First-principles data

- LiRh (P-6m2, No. 187): r2SCAN reflectance (450 nm) 68 %, reflectance (550 nm) 64 %, reflectance (633 nm) 65 %, reflectance (650 nm) 65 %
- Sc2NiAl3 (P6_3/mmc, No. 194): r2SCAN reflectance (450 nm) 49 %, reflectance (550 nm) 55 %, reflectance (633 nm) 55 %, reflectance (650 nm) 54 %